First-principles data

Crystal & Space group & Case & Functional & Remark & Result \\
\hline
ZnAsS & Pmn21 & - & GGA-PBEsol & - & density of states within about 0.2 eV of the Fermi energy 0.301 states/eV per atom; G$_H$ 28.63 GPa; Hill-averaged Young's modulus 75.94 GPa; Drude plasma energy ħω_p averaged over directions 4.613 eV; orientation-averaged ρλ product 17.11 10⁻¹⁶ Ω m²; VRH Poisson's ratio 0.326 \\
TlPdF3 & Pm-3m & - & SCAN & - & density of states within about 0.4 eV of the Fermi energy 0.281 states/eV per atom \\
InAl3AsSb3 & Cm & at 3 GPa & PET-OMat-S (machine-learned potential) & without LO-TO splitting & ω$_{max}$(Γ) 361 cm^-1 \\
tetragonal ScB$_4$N$_5$ & I$\bar{4}$m2 & - & GFN1-xTB (tight binding) & - & mean atomic volume 6.8 Å³/atom \\